First-principles data

Within PBEsol+DMFT, hexagonal Sr3MnN3 (P63/m, No. 176) is found to have a largest lasting moment of a d shell in the paramagnet of 1.569 μB, a largest instantaneous moment of a d shell of 2.209 μB and a mass enhancement of the quasiparticles of 2.797.
Within r²SCAN, tetragonal Ta5Rh4Pd(101) surface (P4/mmm, No. 123) (film thickness 5.6 Å) is found to have a work function of 4.24 eV.
Sc7WSi16 (Cc) (far pair) was studied in GGA-PBEsol, where its density of states within about 0.4 eV of the Fermi level equals 0.315 states/eV per atom and its interaction energy of the pair (negative for attraction) equals 0.054 eV.
A neutral tin vacancy (V_{Sn}) (site 1 of 5) in trigonal Sn5S6Se4 (P3m1, No. 156) (supercell size: 45 atoms, reference: pure elements) was studied in r2SCAN+D3(BJ), where its defect formation energy equals 5.69 eV.
IrRh4 (I4/m) was studied in PET-OMAD-S (machine-learned potential), where its energy of formation equals -0.02 eV/atom.
Within HSE, tetragonal Ca2Pd2Bi(100) surface (P4/mbm, No. 127) (film thickness 7.8 Å) is found to have a calculated band gap of 0.00 eV.
The (110) surface plane of tetragonal chromium monosilicide (CrSi) (P4/nmm, No. 129) (film thickness 10.6 Å) was studied in HISS, where its density of states within about 0.2 eV of the Fermi level equals 0.379 states/eV per atom.
Fluorine at the oxygen position (F_{O}) (site 2 of 4) in JBW zeolite silicon(IV) oxide (1 of 24 replaced) was studied in r²SCAN (remark: doubtful: the cell's symmetry or starting geometry may have kept it from a lower structure), where its substitution energy equals 3.55 eV.
The (100) surface of CoIn5 (I4/mcm) (6.9 Å film) was studied in WC (remark: doubtful: it includes the strain energy of another functional's geometry), where its surface energy equals 0.72 J/m2.
The (110) surface of MgNbZn2 (P4/mmm) (6.2 Å film) was studied in HSE, where its calculated band gap equals 0.00 eV.
Within HSE12s, tetragonal Cd5STe4 (I-4m2, No. 119) is found to have a calculated band gap of 1.49 eV.
Rubidium at the cesium position (Rb_{Cs}) in tetragonal Cs2PdH2 (I4/mmm, No. 139) (1 of 10 replaced) was studied in HSE, where its calculated widest gap near the Fermi level equals 1.974 eV and its calculated gap between filled and empty levels equals 1.974 eV.
Within HSE, antimony at the bismuth position (Sb_{Bi}) in orthorhombic K2AgBi (Cmcm, No. 63) (1 of 8 replaced) is found to have a calculated widest gap near the Fermi level of 1.402 eV and a calculated gap between filled and empty levels of 1.402 eV.
Within r²SCAN, Pb substituting for In (site 1 of 3) in In5Al2Sb7 (P1) (1 in 10) is found to have a lattice constant a of 6.480 Å, a lattice constant b of 7.934 Å, a lattice constant c of 10.23 Å, a mean distance from the doped site to its 4 nearest neighbours of 2.982 Å and a change in volume per atom of 1.667 %.
Gallium at the aluminum position (Ga_{Al}) (site 2 of 6) in rhombohedral Al6BAs7 (R3m, No. 160) (1 of 24 replaced) was studied in DFT-LDA, where its calculated widest gap near the Fermi level equals 0.410 eV and its calculated gap between filled and empty levels equals 0.410 eV.
Within r2SCAN+SOC, a neutral Au vacancy in AuAgIn4 (P4/mmm) (24-atom cell, from the pure elements) (remark: doubtful: it includes the strain energy of another functional's geometry) is found to have a defect formation energy of 1.33 eV.